Computed values

We ran rev-vdW-DF2 on r²SCAN+rVV10 geometries on isolated cesium atom on a free-standing hexagonal BN monolayer with a single nitrogen vacancy (remark: not checked against measurements; assumes that the spin changes freely) and found that its barrier to pass through the sheet from where it lands (from above) is 10.08 eV and its barrier to pass through the sheet from where it lands (from below) is 10.08 eV.
When one Co atom on a perfect, vacancy-free 1T-ZrS2 ML sheet (freestanding) is calculated with rev-vdW-DF2 on r²SCAN+rVV10 geometries (remark: not checked against measurements; assumes that the spin changes freely), the barrier to pass through the sheet from where it lands is 1.81 eV.
We ran HSE06+rVV10 on r²SCAN+rVV10 geometries on one Li atom on free-standing monolayer 1H-MoSe2 with two neighbouring empty Se columns (remark: not checked against measurements; assumes that the spin changes freely) and found that its barrier to pass through the sheet from where it lands is 0.86 eV.
When Cs adatom on free-standing DV-graphene with 4 rim C atoms exchanged for O is calculated with r²SCAN+rVV10 (remark: not checked against measurements), the barrier to pass through the sheet from where it lands is 6.17 eV.
When single-atom Al on a free-standing graphene monolayer with a 4-atom vacancy (central C + 3 first neighbours) is calculated with HSE06+rVV10 on r²SCAN+rVV10 geometries (remark: not checked against measurements; leaving the opening costs more), the barrier to pass through the sheet from where it lands is 0.98 eV and the barrier to pass through the sheet from its deepest site is 0.85 eV.
When a single F atom on freestanding pristine 1L h-BN is calculated with r²SCAN+rVV10 (remark: r2SCAN+rVV10 missed the one such barrier measured; bonds of the sheet break open; the atom probably desorbs more easily than it passes), the barrier to pass through the sheet from where it lands is 5.32 eV.
We ran rev-vdW-DF2 on r²SCAN+rVV10 geometries on single Y atom on freestanding pristine monolayer MoSe2 in the 1H phase (remark: not checked against measurements; assumes that the spin changes freely) and found that its barrier to pass through the sheet from where it lands is 1.87 eV.
We ran HSE06+rVV10 on r²SCAN+rVV10 geometries on lone nickel adatom on suspended monolayer 1H-WSe2 with a tungsten monovacancy (remark: not checked against measurements; the saddle is unconfirmed; assumes that the spin changes freely; leaving the opening costs more) and found that its barrier to pass through the sheet from where it lands (from above) is 0.30 eV and its barrier to pass through the sheet from where it lands (from below) is 0.30 eV.
When isolated Mn atom on defective free-standing ML 1H-NbS2 (one V_S, upper S sublayer) is calculated with r²SCAN+rVV10 on rev-vdW-DF2 geometries (remark: not checked against measurements; assumes that the spin changes freely; noisy, as this method makes the sheet falsely magnetic), the barrier to pass through the sheet from where it lands (from above) is 2.48 eV and the barrier to pass through the sheet from where it lands (from below) is 2.67 eV.
We ran rev-vdW-DF2 on r²SCAN+rVV10 geometries on one Ni atom on free-standing monolayer 1T-HfS2 with two S vacancies, one in each face and as close as they can be (remark: not checked against measurements) and found that its barrier to pass through the sheet from where it lands is 1.25 eV.
When single V atom on freestanding 1H-phase MoS2 monolayer with both S atoms removed from each of two neighbouring columns is calculated with RPBE on r²SCAN+rVV10 geometries (remark: not checked against measurements; a trap on the path costs more to leave; assumes that the spin changes freely; leaving the opening costs more), the barrier to pass through the sheet from where it lands is 1.63 eV.
When one Rh atom on free-standing monolayer 1H-MoS2 with two S vacancies, one in each face and as close as they can be, at 2% biaxial tension is calculated with RPBE on r²SCAN+rVV10 geometries (remark: not checked against measurements; leaving the opening costs more), the barrier to pass through the sheet from where it lands is 1.82 eV.
We ran r²SCAN+rVV10 on one Sn atom on free-standing single-layer h-BN with a tetravacancy (one N and its three neighbours) where O replaces each of the 6 rim atoms (remark: not checked against measurements; assumes that the spin changes freely) and found that its barrier to pass through the sheet from where it lands is 1.26 eV.
We ran r²SCAN+rVV10 on single Na atom on freestanding pristine monolayer GaS (remark: not checked against measurements) and found that its barrier to pass through the sheet from where it lands is 2.29 eV.
We ran r²SCAN+rVV10 on Mn adatom on free-standing DV-graphene with 4 rim C atoms exchanged for N (remark: not checked against measurements; the atom falls into the opening, which then holds it; leaving the opening costs more) and found that its barrier to pass through the sheet from where it lands is 0.00 eV.
When Co single atom on pristine 2D hexagonal bilayer SiO2, free-standing is calculated with HSE06+rVV10 on r²SCAN+rVV10 geometries (remark: not checked against measurements), the barrier to pass through the sheet from where it lands is 0.00 eV and the barrier to pass through the sheet from its deepest site is 0.06 eV.
When one Sb atom on free-standing pristine monolayer 1T-PtS2 is calculated with RPBE on r²SCAN+rVV10 geometries (remark: not checked against measurements), the barrier to pass through the sheet from where it lands is 2.84 eV.
We ran rev-vdW-DF2 on r²SCAN+rVV10 geometries on isolated Al atom on defective free-standing ML 1H-MoTe2 (one V_Te, upper Te sublayer) (remark: not checked against measurements) and found that its barrier to pass through the sheet from where it lands (from above) is 3.19 eV and its barrier to pass through the sheet from where it lands (from below) is 1.23 eV.
We ran HSE06+rVV10 on r²SCAN+rVV10 geometries on one Mo atom on free-standing monolayer h-BN with a single N vacancy (remark: not checked against measurements; assumes that the spin changes freely) and found that its barrier to pass through the sheet from where it lands (from above) is 3.30 eV and its barrier to pass through the sheet from where it lands (from below) is 3.30 eV.
We ran RPBE on r²SCAN+rVV10 geometries on individual Co atom on a free-standing 1H-WS2 membrane with a defect cut from its upper face by removing one W and three S atoms bonded to it (remark: not checked against measurements; leaving the opening costs more; this method shows no barrier at that structure) and found that its barrier to pass through the sheet from where it lands (from above) is -0.02 eV and its barrier to pass through the sheet from where it lands (from below) is -0.05 eV.
When isolated Zn atom on free-standing monolayer 1H-MoS2 with one Nb-for-Mo substitution is calculated with HSE06+rVV10 on r²SCAN+rVV10 geometries (remark: not checked against measurements), the barrier to pass through the sheet from where it lands is 4.98 eV.
We ran rev-vdW-DF2 on r²SCAN+rVV10 geometries on lone yttrium adatom on suspended monolayer 1H-WS2 with a tungsten monovacancy (remark: not checked against measurements; a trap on the path costs more to leave; leaving the opening costs more) and found that its barrier to pass through the sheet from where it lands is 0.19 eV.
When one Na atom on suspended single-layer 1H-MoTe2 with one O substituting for Te on the upper side is calculated with HSE06+rVV10 on r²SCAN+rVV10 geometries (remark: not checked against measurements; a lower path may be missing), the barrier to pass through the sheet from where it lands (from above) is 4.04 eV and the barrier to pass through the sheet from where it lands (from below) is 3.48 eV.
We ran RPBE on r²SCAN+rVV10 geometries on single K atom on freestanding pristine monolayer WSe2 in the 1H phase (remark: not checked against measurements) and found that its barrier to pass through the sheet from where it lands is 8.77 eV.